Simulation summary

A free-standing 0.74 nm diameter [2-1-10] nanowire of Cu2Al3 (P-3m1) (wire stoichiometry Al7Cu5, 12 atoms in the 1D unit cell) was studied in r²SCAN (remark: partly reconstructed from the ideal cut), where its g(EF), electronic density of states per atom at the Fermi level equals 0.320 states/(eV atom).

Within r²SCAN, an O atom (bonded to 3 In; 3.61 Å from the defect) at interstitial H (charge -1; as a hydroxyl; nearest metals In at 2.6 Å, In at 2.7 Å, In at 2.8 Å, In at 3.5 Å and In at 3.6 Å) in In2O3 in the amorphous phase (remark: such values missed their lab check; a learned potential made the glass; the structure isn't a minimum in HSE06; it may ionize in a larger cell; metals trap two of the electrons, and in HSE06 such forms are almost never as stable as charge +1; includes a lasting rearrangement of the glass) is found to have a C_Q (e²qQ/h) of ¹⁷O of 5.65 MHz and a ηQ of 0.62.

Within DFT-LDA, PtSSe on SnS2 with the S plane at the interface (S-Pt-Se upward), AbC AbC stacking (stacking written from the bottom layer up, anion sites capitalized, lattice mismatch fully accommodated by strain) (remark: not checked against measurements) is found to have a vacuum-aligned VBM (upper-side vacuum) of -5.377 eV and a conduction band minimum relative to the top vacuum level of -4.819 eV.

Within B3LYP-D4/C-PCM with no outer waters, aqueous [Mn(C2H4NO2)2(H2O)2] (distorted octahedral, sextet, ligand bound by 2 amine N and 2 carboxyl O; ligand, in any protonation state: glycinate) is found to have a harmonic frequency of the highest-energy normal mode of 3835 1/cm.

A complex of a Ga-for-Si substitution and an O-for-C substitution in 4H-SiC (4H polytype, charge -1, on the C site with 4 Si at 1.89 Å and the Si site with 4 C at 1.89 to 1.90 Å, atom: Ga with 3 C at 1.98 to 2.08 Å and 1 O at 2.25 Å, part of the defect) was studied in PBEsol ΔSCF on r²SCAN geometries (remark: such values missed their lab check, which had only other elements), where its Ga 2p XPS chemical shift vs. Ga on the Si site (q = -1) equals 0.12 eV.

Be on C's site in C (Fd-3m) (charge -1, spin 1/2, about C3v symmetry, nucleus: C with 3 C at 1.50 Å and 1 Be at 1.79 Å, with the most spin) was studied in DD-PBE0 on HSE06 geometries, where its isotropic ¹³C hyperfine coupling constant equals 105 MHz, its dipolar part of the ¹³C hyperfine interaction, (A∥ − A_iso)/2 equals 49.3 MHz and its Voronoi spin population of the atom equals 0.406 electrons.

The etch step (*Ge)2(*SiH)Ge• + IF5(g) → (*Ge)2(*SiH)GeF + IF4(g) (the dangling bond taking F from IF5) on Si0.5Ge0.5(100)-(2×1), with one H on each dimer atom (1.22 nm² cell) was studied in r²SCAN+rVV10 (remark: one random arrangement of the alloy), where its dipole change Δμ per cell along the outward surface normal (TS minus starting surface) equals -0.02 e Å, its TS Hirshfeld charge (reacting Ge atom) equals 0.06 e, its TS Hirshfeld charge (reacting I atom) equals 0.91 e and its TS Hirshfeld charge (reacting F atom) equals -0.16 e.

Within HSE06 ΔSCF on r²SCAN+rVV10 geometries, a Zr atom (in Cl3Zr; bonded to 3 Cl, and to 2 O of the surface) of the adsorbed product of the step O-H* + ZrCl4 → O-ZrCl3* + HCl on OH/H-terminated Ge(100)-(2×1) (one of each per dimer, all OH on the same side of the dimer row) (adsorbed at an areal density of 0.78/nm²) (remark: its lab check passed, but had no case like this; its calibration, in a metal, may not carry over; the product may have lower forms; less sure, as electrons probably drifted into a level that the hole pulls down; less sure for a transition metal in a compound) is found to have a Zr 3d5/2 core-level binding energy (CLBE, from the surface's pre-adsorption vacuum level, aligned to one measured peak) of 186.52 eV.

an O vacancy near the interface of SiO2 on the polar faces of Al0.25Ga0.75N (Al0.25Ga0.75N(000-1)/a-SiO2, N face, interface 2, 4.7 Å into a-SiO2, site coordinated by 2 Si) was studied in r²SCAN (remark: one site in one model; shallow levels aren't counted; its rebonding leaves an atom further out short of a bond), where its equilibrium trap charge state with the Fermi level at Ev of Al0.25Ga0.75N equals 2 e and its stable charge state for the Fermi level at the Al0.25Ga0.75N conduction band minimum equals 0.00 e.

Within GGA-PBEsol, F at the coincidence interface between Ru(0001) and bcc Ta(110) (areal solute density 1/0.76 nm⁻², commensurate 6:5 surface cells, θ = 19.5°, ε(Ta) = 0.2%, -1.8%) (remark: not checked against measurements; an idealized interface, with no sites tried inside the Ta) is found to have a ΔE_seg for the most stable segregation site, bulk Ru substitutional reference (negative = attractive) of -3.47 eV.

the reaction SiH2Cl2* → SiH2Cl* + Cl* on Si-terminated IrSi(011) (axes b < a < c) precovered with 5.1 F per nm² (supercell area of 1.57 nm²) was studied in rev-vdW-DF2 (remark: this method missed its lab check on clean surfaces' barriers; it may split as it lands; only an estimate, as no saddle converged), where its transition-state energy relative to the adsorbed reactant equals 0.72 eV.

An O atom (bonded to 1 Ga and 2 Zn; 3.02 Å from the defect) at an O vacancy holding one H (charge -1; as H on metal; the missing O was bonded to 4 Zn; nearest metals Zn at 1.6 Å, Zn at 1.7 Å, Zn at 1.7 Å, Zn at 2.2 Å and Zn at 3.5 Å) in amorphous Ga-Zn oxide (Ga:Zn = 1:5) was studied in HSE06 on r²SCAN geometries (remark: such values missed their lab check; a learned potential made the glass; metals trap two of the electrons, and in HSE06 such forms are almost never as stable as charge +1; the sign means little, as η is near 1), where its C_Q (e²qQ/h) of ¹⁷O equals 3.57 MHz.

An O atom (bonded to 1 B at 1.36 Å and 1 Si at 1.63 Å with an angle of 141°; bonded to the added B; 1.7 Å into the amorphous SiO2 from the interface) at a Si dangling bond (backed by two O and one Si) with B in place of the Si (charge 0; 1.0 Å into the amorphous SiO2 from the interface) in a stack of SiO2 on (110) silicon was studied in PBEsol ΔSCF on HSE06 geometries (remark: atoms' shifts narrowly missed their lab check; one small model of the interface), where its defect-induced shift in the O 1s binding energy of the same atom equals 0.36 eV, its ΔEB^initial(O 1s) vs. the same atom without the defect equals 0.42 eV and its final-state component of the O 1s CLS vs. the same atom in the defect-free cell equals -0.06 eV.

Within r²SCAN, an O atom (bonded to 4 Zn; 3.22 Å from the defect) at an O vacancy holding one H (charge -1; as H on metal; the missing O was bonded to 2 In and 2 Zn; nearest metals Zn at 2.1 Å, In at 2.2 Å, In at 2.3 Å, Zn at 2.8 Å and Zn at 3.0 Å) in amorphous indium zinc oxide with an atomic In:Zn ratio of 1:3 (remark: such values missed their lab check; a learned potential made the glass; it may ionize in a larger cell; metals trap two of the electrons, and in HSE06 such forms are almost never as stable as charge +1) is found to have a C_Q (e²qQ/h) of ¹⁷O of -1.40 MHz and a ηQ of 0.60.

Within HSE, a complex of an O-for-As substitution and a Si-for-Ga substitution in zinc blende GaAs (F-43m) (charge +1, spin 1/2, about C1 symmetry, nucleus: Ga with 4 As at 2.45 to 2.47 Å, 4.09 Å from the atom with the most spin) (remark: this charge is never the stable one; the isotropic part lacks core polarization) is found to have a ⁶⁹Ga A-tensor eigenvalue of least magnitude of 101 MHz, a middle principal value of A(⁶⁹Ga) by magnitude of 102 MHz and a ⁶⁹Ga A-tensor eigenvalue of largest magnitude of 116 MHz.

A Cl atom (bonded to 3 Ni of the surface) of reacted MoO2Cl2 (split into ClMoO2 (on Ni) and Cl (on Ni)) on clean Ni(111) (adsorbed at an areal density of 1.20/nm²) was studied in RPBE ΔSCF on r²SCAN+rVV10 geometries (remark: its lab check passed, but had no case like this; other products may be lower), where its Cl 2p3/2 binding energy (referenced to the Fermi level, calibrated to one measured line) equals 198.60 eV.

A Bi-for-Zr substitution in PbZrO3 (Pbam) was studied in DD-RSH-CAM (remark: this charge state isn't settled), where its nearest-neighbor Bi-O distance (charge state +1) equals 2.03 Å, its Bi displacement from the ideal lattice site, charge state +1 equals 0.08 Å, its nearest-neighbor Bi-O distance (charge state -1) equals 2.22 Å, its Bi displacement from the ideal lattice site, charge state -1 equals 0.09 Å, its nearest-neighbor Bi-O distance (charge state -3) equals 2.20 Å and its Bi displacement from the ideal lattice site, charge state -3 equals 0.60 Å.

the [Mn(SO4)2(H2O)4]²⁻ dianion in the aqueous phase (octahedral, sextet, ligand bound by 2 sulfuryl O; ligand, in any protonation state: sulfate) was studied in B3LYP-D4/C-PCM with no outer waters, where its harmonic frequency of the highest-energy normal mode equals 3809 1/cm.

Within r²SCAN+rVV10//rev-vdW-DF2, the reaction Cu(P(CH3)3)Cp(g) + 1/2 CH3CH(CH3)OH(g) → Cu(s) + CpH(g) + P(CH3)3(g) + 1/2 CH3C(CH3)O(g) (remark: this method missed its lab check, putting depositions too far uphill) is found to have an electronic contribution to the reaction energy of 0.11 eV, a Gibbs free energy of reaction at 200 °C and 1 bar partial pressure of each gas of -0.66 eV, a Gibbs free energy of reaction at 300 °C and 1 bar partial pressure of each gas of -0.80 eV and a Gibbs free energy of reaction at 400 °C and 1 bar partial pressure of each gas of -0.93 eV.

A free-standing 0.76 nm diameter [2-1-10] nanowire of Pt2Al3 (P-3m1) (wire stoichiometry Al7Pt5, 12 atoms in the 1D unit cell) was studied in PBEsol on rescaled r²SCAN geometries, where its g(EF), electronic density of states per atom at the Fermi level equals 0.440 states/(eV atom).

A Ge-for-Cd substitution in ordered Mg0.75Cd0.25Te (P-43m) (alloy with an ordered atomic arrangement) was studied in r²SCAN+rVV10, where its unpaired-spin count for q = +2 equals 0.0, its unpaired-spin count for q = +1 equals 1, its unpaired-spin count for q = 0 equals 0.0 and its Ge site-projected magnetic moment inside the PAW augmentation sphere, defect charge +1 equals 0.12 Bohr magnetons.

Fe on Al's site in Al7BN8 (Cm) (an ordered alloy, on the 4b site with 4 N neighbours at a mean 1.90 Å) was studied in DD-RSH-CAM (remark: this method missed its lab check on levels), where its emission bandwidth at 300 K for hole capture by a center of charge -1 equals 0.64 eV.

Within r²SCAN on r²SCAN+rVV10 geometries, an O atom (in C8H10O2Ru; bonded to C; the lower in binding energy of 2 such) of the adsorbed product of the step Ru(dmbd)(CO)3 → Ru(dmbd)(CO)2* + CO* (dmbd = 2,3-dimethylbutadiene) on Pt(111) slab with a p(2×2) array of O adatoms in threefold fcc positions (¼ monolayer) (adsorbed at an areal density of 0.94/nm²) (remark: the program warned about the relaxation's electronic state; the product may have lower forms) is found to have a Bader effective charge of oxygen in the ground state of -1.14 e, a QTAIM charge of O in the presence of the core hole, including the hole's charge of -0.73 e and an increase in the adsorbate's Bader electron population with the core hole (an overestimate of the charge transfer) of 0.82.

An O atom (bonded to 1 In, 1 Ga and 2 Zn at 1.91 to 2.24 Å) in amorphous In-Ga-Zn-O (In:Ga:Zn = 1:3:6) (defect-free, melt-quenched sample 5) was studied in LAK on r²SCAN geometries (remark: such values missed their lab check; a learned potential made the glass), where its C_Q (e²qQ/h) of ¹⁷O equals -3.86 MHz.